| crystal | symmetry | case | method | remark | result |
|---|---|---|---|---|---|
| CdHg3Se3Te | #160 | - | PET-OMAD-S (machine-learned potential) | - | polycrystalline shear modulus in the Voigt-Reuss-Hill approximation 13.39 GPa; Hill-averaged Young's modulus 36.69 GPa; elastic stiffness coefficient c11 69.83 GPa; elastic stiffness coefficient c12 36.87 GPa; elastic stiffness coefficient c13 33.94 GPa; elastic stiffness coefficient c33 74.85 GPa |
| ScRh4Ga3 intermetallic | #166 | substitutional Ni impurity at the Rh site (Ni(Rh)) (8-fold site), 1 out of 16 | HSEsol | - | N(E) within ~0.4 eV of EF 0.231 states/eV per atom |
| (11-20) Ba2Zn2O2SeTe surface | #156 | 4.2 Å thick film | GGA-PBEsol | - | E_vac − E_CBM 1.83 eV |
| SrAg2GaGe (strontium silver gallium germanide) | #107 | (100) facet, 4.5 Å thick film | r²SCAN | doubtful: it includes the strain energy of another functional's geometry | surface energy γ 0.90 J/m^2 |